First-principles data

At the r²SCAN+rVV10 level, an I atom (bonded to Zr, and to Cu of the surface; one of 2 alike) of intact adsorbed ZrI4 on Cu(111) (clean surface) (coverage 1.14 per nm²) shows a bond distance R(I–Zr) of 2.87 Å, an I–Cu(surf) bond length of 2.70 Å and a height relative to the topmost heavy atom of the surface before adsorption of 2.8 Å.